DFT results

optPBE-vdW gives orthorhombic germanium(II) oxide [#44] a lowest zone-center optical phonon frequency (negative if imaginary) of 121.1 1/cm.
MACE-MPA-0 (machine-learned potential) predicts that Ti2Zn2C [R-3m] has a lowest zone-center optical phonon frequency (negative if imaginary) of 84.06 1/cm.